We ran optB88-vdW on PbSi3C3Sn (space group R3m) and found that its density of states within about 0.2 eV of the Fermi level is 0.211 states/eV per atom.
We ran WC on a (001) slab of monoclinic HZO (space group P2_1, monoclinic) (10.4-Å-thick slab) and found that its electron affinity is 0.86 eV.
We ran r2SCAN on the point defect Sn_Al in trigonal NiAl2 (space group P-3m1, trigonal) (on 1 of 18 sublattice sites) (remark: doubtful: it includes the strain energy of another functional's geometry) and found that its substitution energy is 1.22 eV.
We ran PBE0@PBE on the (010) surface of YIn2N3 (space group Immm) (4.8 Å film) and found that its ionization potential is 4.97 eV.
We ran rev-vdW-DF2 on the (11-20) surface of Co2NiSi6 (space group P-3m1) (5.7 Å film) and found that its density of states within about 0.2 eV of the Fermi level is 0.532 states/eV per atom.
When a (001) slab of FeB-type hafnium monosilicide (space group Pnma, orthorhombic) (5.2-Å-thick slab) is calculated with PBEsol, the work function is 4.37 eV.
When a (11-20) slab of trigonal LuCuNI (space group P3m1, trigonal) (3.7-Å-thick slab) is calculated with HSEsol, the electron affinity is 2.21 eV.
We ran PBE on triclinic ZrGeSi4N8 (space group P1, triclinic) and found that its mean electron mass is 0.54 electron masses.
When cubic KRb3Na4Te4 (space group P-43m, cubic) is calculated with PBE+D3(BJ) (remark: doubtful: it includes the strain energy of another functional's geometry), the energy of mixing from RbNaTe and KNaTe in the F-43m structure is 0.996 meV/atom.
We ran PBEsol on orthorhombic V2TaNbO8 (space group Pmm2, orthorhombic) and found that its density of states within about 0.4 eV of the Fermi level is 0.319 states/eV per atom, its spin polarisation near the Fermi level is 65.40 %, its largest spin moment on one atom is 1.580 μB and its energy of mixing from VNbO4 and VTaO4 in the Pmma structure is -2.462 meV/atom.
We ran PBEsol on triclinic Fe4SbAs3S4 (space group P1, triclinic) (remark: doubtful) and found that its hole mass (harmonic mean over directions) is 1.005 m_e.
We ran optB88-vdW on WMoSi4 (space group C2/m) and found that its density of states within about 0.2 eV of the Fermi level is 0.087 states/eV per atom.
We ran r2SCAN+rVV10 on a neutral Mo interstitial in Mo4SSe7 (space group P3m1) (36-atom cell) (remark: doubtful: the moment doesn't fit the electron count, so bands are partly filled on this k-mesh) and found that its net spin moment of the cell is 5.624 μB and its largest spin moment on one atom is 2.884 μB.
When trigonal ScGe2SbS5 (space group P3m1, trigonal) is calculated with HSE06, the theoretical band gap is 1.04 eV.
When the point defect Al_In (q = 0) in tetragonal InAlSb2 (space group P-4m2, tetragonal) (32 atoms/cell) is calculated with PBEsol, the theoretical widest gap near the Fermi level is 0.536 eV and the theoretical gap between filled and empty levels is 0.536 eV.
We ran PW91 on the (001) surface of TiO2(B) (space group C2/m) (12.5 Å film) (remark: doubtful: it includes the strain energy of another functional's geometry) and found that its surface energy is 0.46 J/m². As measured, TiO2 (rutile, P42/mnm) has a mean surface energy of 2.2 J/m² (anhydrous surface).
We ran LDA on a (010) slab of monoclinic hafnium oxide (space group P2_1/c, monoclinic) (7.7-Å-thick slab) and found that its mean distance to the nearest neighbour is 1.995 Å, its distance between the film's outermost nuclei is 6.716 Å and its shortest distance between two atoms is 1.902 Å.
When trigonal PbGe7 (space group P3m1, trigonal) is calculated with LAK (remark: doubtful), the density of states within about 0.4 eV of the Fermi level is 0.084 states/eV per atom.
When the point defect Sb_Se in orthorhombic Pb4S3Se (space group Pmmm, orthorhombic) (on 1 of 4 sublattice sites) is calculated with r2SCAN, the lattice constant a is 4.272 Å, the lattice constant b is 6.029 Å, the lattice constant c is 8.543 Å, the mean distance from the doped site to its 6 nearest neighbours is 3.083 Å and the change in volume per atom is 0.435 %.
We ran PBEsol on the point defect Y_Sr in tetragonal SrAl4 (space group I4/mmm, tetragonal) (on 1 of 5 sublattice sites) (remark: doubtful: it includes the strain energy of another functional's geometry) and found that its substitution energy is 0.33 eV.
When hexagonal MgYGa (space group P-62m, hexagonal) is calculated with LDA, the energy of formation is -0.55 eV per atom.
We ran PET-OMat-S (machine-learned potential) on a (010) slab of monoclinic NaLiGa8 (space group C2/m, monoclinic) (4.2-Å-thick slab) and found that its surface energy is 0.49 J/m².
We ran PET-MAD-S 1.6 (machine-learned potential) on monoclinic Ru2SnSeS2 (space group Pc, monoclinic) (remark: without LO-TO splitting) and found that its top optical phonon is 456 cm⁻¹.
When the point defect v_O (q = 0) (6-fold site) in hexagonal lanthanum oxide (+1.5% biaxial (0001) strain, 30-atom supercell, La-rich conditions) is calculated with PET-OMat-S (machine-learned potential), the defect formation energy is 0.57 eV.